Simulation summary

| Crystal | Space group | System | Functional | Remark | Result |
|---|---|---|---|---|---|
| PbCd2Te3 | No. 31 | neutral V_{Pb} center, vs. pure elements, 24 atoms/cell | SevenNet-l3i5+D3(BJ) (machine-learned potential) | - | E_f 1.10 eV |
| Cr3CAs(1 1 0) slab | No. 63 | thickness t = 5.6 Å | DFT-r2SCAN | not the ground state; doubtful | E_surf 1.36 J m-2 |
| HfZrAu2Ge4 | No. 99 | Al_{Ge} center (next to 4 Au and 4 Hf), 1 out of 16 | DFT-r2SCAN | - | density of states within about 0.4 eV of the Fermi energy 0.395 states/eV per atom |
| In2PSb(0 0 1) slab | No. 11 | thickness t = 10.8 Å | DFT (LDA) | doubtful: it includes the strain energy of another functional's geometry | E_surf 0.30 J m-2 |
| Zr2Pd3Te10 | P-1 | neutral Zr vacancy, 30-atom cell | rVV10 | - | average displacement of first-nearest-neighbor atoms away from the defect site -0.146 Å; largest displacement of a host atom 0.761 Å |
| BaMgAu2Al2 | No. 164 | - | DFT-PBEsol | without LO-TO splitting | highest-frequency Γ mode without LO–TO splitting 295 cm-1 |
| Co3PtNi2(11-20) slab | No. 156 | thickness t = 7.7 Å | DFT-HSE06 | doubtful: the run may have ended in a false, metastable or unconverged electronic or spin state | workfunction 4.44 eV |
| Nb4CrN5(0 0 1) slab | No. 87 | thickness t = 4.3 Å | PBEsol+DMFT | - | largest paramagnetic-state d-shell local moment at long times 4.121 μB; max. d-shell μ_inst 4.236 μB |
| RbAuCdS2(0 0 1) slab | No. 54 | thickness t = 7.0 Å | PET-MAD-S 1.6 (machine-learned potential) | - | E_surf 0.48 J m-2 |
| ZrWN2 | No. 187 | H_{N} center (next to 2 W and 3 Zr), 1 out of 16 | DFT-r2SCAN | - | substitutional energy 1.13 eV |
| AuIn | P63/mmc | (10-10) surface, 11.2 Å film | HISS+SOC | - | density of states within about 0.2 eV of the Fermi energy 0.329 states/eV per atom |
| TiVMn2S8 | No. 2 | - | DFT-HSE06 | - | net magnetic moment μ 0.58 μ_B/atom |
| Ca2YZn3 | - | (110)-cut slab, thickness ~8 Å, Sr replacing the outermost Ca atoms | rev-vdW-DF2 | - | workfunction 3.22 eV |
| Y3ScPt12 | No. 123 | Ca_{Y} center (site 2 of 2), 1 out of 6 | DFT-r2SCAN | - | unit-cell edge length a 4.071 Å; cell length c 16.24 Å; mean distance between the dopant and its 12 nearest neighbours 2.892 Å; relative change in volume per atom -0.250 % |
| Fe2Co2Pd | No. 139 | - | DFT-PBEsol | - | bulk elastic modulus 209 GPa |
| Sr5Si4 | No. 12 | - | DFT-r2SCAN | - | minimum nearest-neighbour distance 2.471 Å |